First-principles data

An O atom (neighbours In at 2.07 Å (which has 5 O), In at 2.08 Å (4 O), In at 2.19 Å (6 O); 2.3 Å from the defect) at an O vacancy holding one H (charge +1; as H on metal; the missing O was bonded to 2 In and 1 Ga; nearest metals Ga at 1.8 Å, In at 2.2 Å, In at 2.4 Å, Ga at 3.4 Å and Zn at 3.5 Å) in amorphous In-Ga-Zn-O (In:Ga:Zn = 3:1:2) was studied in DFT (r2SCAN) (remark: not checked against measurements; a learned potential made the glass; without the cell's charged background, about 0.2 eV higher per unit of positive charge; with the core hole its sign may differ), where its O 1s binding energy shift in the initial-state approximation, relative to the O mean in the pristine film equals -0.01 eV and its O 1s binding energy shift without final-state effects, relative to the same atom in the absence of the defect equals 0.49 eV.
Within r2SCAN ΔSCF on HSE06 geometries, an O atom (bonded to 1 Al at 1.75 Å and 2 Hf at 2.08 to 2.13 Å; 2.1 Å from the defect's centre; 0.6 Å into the amorphous Al2O3 from the interface) at an O vacancy (charge +2; 1.9 Å into the amorphous Al2O3 from the interface) in a stack of amorphous HfO2 on amorphous Al2O3 (remark: atoms' shifts narrowly missed their lab check; one small model of the interface; includes a wider rearrangement of the stack; the band offset between the layers probably has the wrong sign) is found to have an O 1s core-level shift with respect to the mean binding energy in the interior of a-HfO2 without the defect of 0.75 eV.
the aqueous conversion of [Fe(C2O4)(OH)(H2O)3] (octahedral, sextet, ligand bound by 2 carboxyl O) to [Fe(C2O4)(OH)(H2O)2] (trigonal bipyramidal, sextet, ligand bound by 2 carboxyl O) (balanced by liquid water; ligand, in any protonation state: oxalate) was studied in LC-ωPBE-D3(BJ)/SMD//B3LYP-D4 with no outer waters (remark: not checked against measurements), where its standard Gibbs energy difference (products − reactants) at 25 °C equals 2.8 kJ/mol.
Within PBEsol (partly with r2SCAN force constants) + T-matrix and Boltzmann transport, iridium at a substitutional site in diamond cubic silicon in Fd-3m, no. 227 (charge +1, no free-carrier scattering) (remark: the same calculation in r2SCAN missed its lab check on dopants that give free carriers; from a small supercell, whose images affect the defect strongly) is found to have a defect concentration at which κ_latt(300 K) is 10% below its defect-free value of 1.6e+18 per cm³ and a defect concentration at which κ_latt(300 K) is 50% below its defect-free value of 4.6e+19 per cm³.
A chromium dopant on a gallium site in beta-gallium(III) oxide in C2/m, no. 12 (on the Ga site with 4 O neighbours at a mean 1.84 Å, net spin 1 μB at charge +2 and 2 μB at charge +1, in a metastable form at charge +1) was studied in DFT (r2SCAN) (remark: such barriers missed their lab check, and real ones can be far lower), where its Marcus electron-capture barrier, q = +2 equals 0.46 eV.
a free-standing (001) film of 6 cation layers cut from polar orthorhombic (Pca21) ZrO2 (polar axis c, with 1 × (F⁻ added on the positive face and H⁺ added on the negative face) per 27 Å² cell) was studied in one-shot HSE06 on r2SCAN+rVV10 orbitals and geometries (remark: not checked against measurements; sensitive to the arrangement of H; the k-mesh can miss a band edge), where its EA (bulk band edge, positive polar face) equals 1.73 eV and its χ (bulk CBM, P⁻ surface) equals 1.96 eV.
Within r2SCAN+rVV10, a single Pt adatom on free-standing monolayer h-BN with one B monovacancy under 6% biaxial tensile strain (where it lands) is found to have a Bader charge on the Pt atom of 0.80 e, a Hirshfeld spin moment of Pt of 0.56 Bohr magnetons, a total magnetization of 1 Bohr magnetons and a minimum Pt–N distance of 1.93 Å.
A C atom (bonded to H and C, and to Al and 2 Ni of the surface; one of 2 alike) of intact adsorbed C2H2 on pristine NiAl(110) (coverage 1.08 per nm²) was studied in r2SCAN+rVV10, where its carbon–hydrogen bond length equals 1.09 Å, its C–C bond length equals 1.39 Å, its d(C–Al_surf) equals 2.01 Å, its minimum adsorbate–substrate bond length d(C–Ni) equals 2.08 Å, its longest C–Ni bond length to the surface equals 2.09 Å and its Δz above the uppermost heavy atom of the adsorbate-free surface equals 1.3 Å.
C_i at the asymmetric 31° (-5 -3 4)/(-3 2 1) GB in θ-CuAl2 (site ranked 68 of 95 from the most stable by a learned potential, 0.91 solute atoms per nm²) was studied in DFT (r2SCAN) (remark: not checked against measurements; it moved off that site as it relaxed), where its E(segregated) − E(most stable site in bulk CuAl2) equals -0.16 eV.
A molybdenum dopant on a tungsten site in tungsten mononitride in Pm-3m, no. 221 (rich limits set by the pure elements or spontaneous vacancies, ignoring other compounds) was studied in PBEsol on r2SCAN geometries (remark: not checked against measurements), where its solution energy of Mo under W-rich conditions, relative to bulk Mo equals -0.04 eV and its solution energy of Mo under N-rich conditions, relative to bulk Mo equals -1.13 eV.
a freestanding (101)-oriented tetragonal Hf0.5Zr0.5O2 (P42/nmc) thin film with a thickness of 5 cation layers (indexed on a 3.6 × 3.6 × 5.2 Å cell, Hf and Zr in alternate planes, with 1 HF taken up on each face per 45 Å² cell) was studied in r2SCAN+rVV10 (remark: not checked against measurements), where its surface stress along the 7.16 Å cell edge (tensile positive) equals 2.02 N/m, its surface stress ⊥ 7.16 Å cell edge (+ tensile, − compressive) equals 3.32 N/m and its abs. shear surface stress (along the 7.16 Å cell axis) equals 0.20 N/m.
Within LAK on r2SCAN geometries, a Zn atom (bonded to 4 O and 1 H; to 4 O without the defect; 1.84 Å from the defect) at an O vacancy holding one H (charge -1; as H on metal; the missing O was bonded to 1 In, 1 Ga and 1 Zn; nearest metals In at 1.5 Å, Ga at 1.7 Å, Zn at 1.9 Å, Zn at 3.4 Å and Zn at 3.4 Å) in low-density amorphous structure of InGaZnO4 at 5.24 grams per cubic centimetre (remark: such values missed their lab check; a learned potential made the glass; metals trap two of the electrons, and in HSE06 such forms are almost never as stable as charge +1; the sign means little, as η is near 1) is found to have a nuclear quadrupole coupling constant C_Q of ⁶⁷Zn of -25.7 MHz.
Within LAK, interstitial N in a stack of orthorhombic Hf0.5Zr0.5O2 between TiN(111) electrodes with 5.6 more O per nm² (1.5 Å from the electrode's outer plane at interface 1, 6.3×10¹³ per cm²) (remark: one site in one model; the defect moves or rebonds away from this site; the oxide holds a little charge at the Fermi level; only its sign was checked against measurements) is found to have a shift in electron barrier height (positive if the EWF increases) of 0.09 eV.
Within CCSD(T)//ωB97X-D3(BJ), the dissociative ionization channel e⁻ + [LiBr]2(g) → LiBr⁺(g) + LiBr(g) + 2 e⁻ (remark: not checked against measurements) is found to have an Eth (thermochemical, 0 K) of 11.04 eV.
hcp-Ti symmetric tilt GB, GB plane (10-14), tilt axis [1-210] was studied in DFT (r2SCAN) (remark: r2SCAN puts another bulk phase lower; may depend on the cell's size), where its r_void,max (void center to nearest nucleus) equals 2.28 Å.
Within RPBE//r2SCAN+rVV10, the reaction O-SiMe3* + O3 → O-SiMe2(OOOMe)* (oxidant's insertion; following O-H* + SiMe3(NMe2) → O-SiMe3* + HNMe2; the grafted Si is bonded to one O of the surface) on α-cristobalite SiO2(101) with 4.9 Q3 silanols (single Si-OH) per nm² (1.63 nm² cell) (remark: not checked against measurements; one determinant describes ozone poorly) is found to have an activation barrier relative to the adsorbed state of 1.24 eV, a saddle-point energy relative to the separated reactants of 1.36 eV, a reverse activation barrier Ea(rev) of 3.51 eV and an effective energy barrier (largest climb from any state to any later state on the path) of 1.36 eV.
A bismuth dopant on a silicon site in beta-silicon nitride in P63/m, no. 176 (net spin 1 μB at charge 0 and 0 μB at charge -1, in a metastable form at charge -1) was studied in DD-r2SCAN (remark: one charge is never the lowest (negative U); such values missed their lab check), where its emission FWHM at 0 K for electron capture in charge state 0 equals 0.45 eV and its FWHM at 0 K of the luminescence from hole capture by a centre of charge -1 equals 0.48 eV.
The reaction Si-O + H2 → Si-H + H-O of one molecule with one Si-O bond in OSG network (SiCOH) of composition Si30C10O55H30 with a third as many CH3 groups as silicon atoms (mean over 3 typical bonds) was studied in r2SCAN on r2SCAN+rVV10 geometries (remark: the same calculation in r2SCAN+rVV10 missed its lab check on reaction energies; the glass is a bond-switching model), where its energy of the product minus that of the free molecule plus the empty glass equals 1.49 eV.
Within DD-r2SCAN, silicon at a substitutional site in diamond (carbon) (in its lowest form at each charge) is found to have a one third of the trace of the isotropic elastic dipole tensor, Tr(P)/3, in the 0 charge state (positive if the defect expands the lattice) of 26.1 eV.
CH2CCHCCH on the Al-terminated (100) surface of RuAl was studied in optB88-vdW//rev-vdW-DF2 (remark: the same calculation in rev-vdW-DF2 missed its lab check on binding energies), where its G_ads (harmonic), 10 Pa, 200 °C equals -1.36 eV, its G_ads (harmonic), 10 Pa, 300 °C equals -1.03 eV and its G_ads (harmonic), 10 Pa, 400 °C equals -0.71 eV.
Within rev-vdW-DF2, Al(CH3O)Cl on the Al-terminated (110) surface of Al3Ta is found to have an Al–Cl bond length in the adsorbate of 2.14 Å.
Within harmonic transition-state theory on optB88-vdW//rev-vdW-DF2, splitting of chemisorbed HCN into adsorbed CH and a nitrogen adatom on Si-terminated TaSi2(10-12) (remark: the same calculation in rev-vdW-DF2 missed its lab check on barriers; the surface itself rearranges) is found to have a log10 of the reverse reaction rate per site in s⁻¹ at unit coverages and 300 °C of -3.5.
Within r2SCAN+rVV10, wurtzite-type AlN with gadolinium substituted on 33.3% of the cation sites ((0001) film at +3% biaxial strain, one quasi-random Al32Gd16N48 cell) is found to have a mean Z*⊥(Al), perpendicular to c of 2.66 e, a mean Z*zz of Al (z ∥ c) of 2.77 e, a mean Z*⊥(Gd), perpendicular to c of 3.16 e, a mean Z*zz of Gd (z ∥ c) of 3.49 e, a mean Z*⊥(N), perpendicular to c of -2.83 e and a mean Z*zz of N (z ∥ c) of -3.01 e.
Within RPBE-D3//r2SCAN+rVV10, trisilylamine adsorbed on bare monoclinic HfO2(-111) (coverage 0.76 per nm², reacted: split into SiH3 (on O) and Si2NH6 (on Hf), 1 Si-N bond opened) (remark: not checked against measurements; other products may be lower) is found to have an energy change on reactive adsorption of the gas-phase molecule (negative if exothermic) of -2.15 eV.
Within r2SCAN+rVV10, Pbcn-phase HfO2 with Ti substituting 3.12% of the cations (stress-free, one quasi-random Hf31TiO64 cell) is found to have a mean Bader net atomic charge on titanium of 2.38 e, a mean Bader net atomic charge on hafnium of 2.74 e and a mean Bader net atomic charge on oxygen of -1.36 e.
Within PBEsol on rescaled r2SCAN geometries, a freestanding 0.64-nm-thick (0001)-oriented thin film of ruthenium metal in P63/mmc, no. 194 (3 atomic layers, with 7.9 O atoms/nm² adsorbed in an ordered layer on the top face, 300 K, current along [11-20]) (remark: not checked against measurements) is found to have a ballistic conductance per unit width of 10.2 G₀/nm, an area-normalized ballistic conductance of 1.25 ×10¹⁵ S/m², a Sharvin conductance per unit area relative to the bulk value of 0.849, a σ/σ_bulk in the constant relaxation time approximation with τ = τ_bulk of 0.502 and a ballistic conductance ratio G/G_clean (same crystallographic direction) of 0.753.
Zr2NiP2 in P63/mmc, no. 194 (r2SCAN structure) was studied in r2SCAN + SOC + Boltzmann transport with a constant mean free path (remark: the same calculation in r2SCAN missed its lab check), where its ordinary low-field Hall coefficient RH for B ∥ a at 295 K (negative for electrons) equals -13.5 ×10⁻¹⁰ m³/C, its weak-field ordinary Hall constant at 295 K for a c-axis field (positive if hole-like) equals -17.8 ×10⁻¹⁰ m³/C and its directionally averaged low-field Hall coefficient R0 at T = 295 K equals -14.9 ×10⁻¹⁰ m³/C.
Within HISS, B substituting for the C atom at a dangling-bond site (three Si back bonds) near the interface between SiO2 and the polar faces of 4H-SiC (0.9 Å into the 4H-SiC from interface 2, the C face, (000-1), of 4H-SiC against SiO2) (remark: one site in one model; the same calculation in HSE06 missed its lab check) is found to have a +1/0 CTL referenced to the 4H-SiC VBM of 0.07 eV and a 0/-1 CTL referenced to the 4H-SiC VBM of 2.69 eV.
Within ωB97M-V/SMD//B3LYP-D4 with no outer waters, aqueous [Ga(NO2)(H2O)5]²⁺ (octahedral, singlet, ligand bound by 1 O; ligand, in any protonation state: nitrite) is found to have an ε_HOMO of -10.164 eV, an E(LUMO) (may correspond to a diffuse state) of 0.198 eV, a continuum-model energy of solvation of -1077.5 kJ/mol and a μ about the COM of 20.74 D.
the reaction Nb(N(CH3)2)* → Nb(CH3NCH2)* + H* on Si-terminated NbSi2(10-12) was studied in harmonic transition-state theory on r2SCAN+rVV10//rev-vdW-DF2 (remark: the same calculation in rev-vdW-DF2 missed its lab check on barriers; the barrier may be too low, as DFT didn't follow the whole path), where its log10 of the forward rate coefficient in s⁻¹ at 200 °C equals 2.3, its log10 of the forward rate coefficient in s⁻¹ at 300 °C equals 4.1, its log10 of the forward rate coefficient in s⁻¹ at 400 °C equals 5.4 and its log10 of the reverse reaction rate per site in s⁻¹ at unit coverages and 300 °C equals 5.4.
A chromium dopant on an indium site in bixbyite indium(III) oxide in Ia-3, no. 206 (charge +1, spin 1, on the In site with 6 O at a mean 2.19 Å, about C2 symmetry, nucleus: In with 6 O at 2.13 to 2.26 Å, 3.33 Å from the atom with the most spin, mean of 2 alike) was studied in PBEsol on HSE06 geometries (remark: the sign means little, as η is near 1), where its ¹¹⁵In nuclear quadrupole coupling constant equals 93.5 MHz.
Within a mean-field microkinetic model on RPBE//rev-vdW-DF2 (worse than guessing on published processes), thermal Mo ALD on Mo(110) with MoBr4 as precursor and AlH3(N(CH3)3) as co-reactant (doses: 10 Pa for 2 s then 100 Pa for 10 s, with 5 s purges) (remark: this model missed its lab check; some by-products' volatility is assumed; saturation is unsure, as dense layers rebuild the surface; the cycles deposit an excess of the co-reactant's metal, off the film's composition; the co-reactant alone keeps depositing its own metal) is found to have a net per-cycle Mo growth at 200 °C of 27 atoms/nm².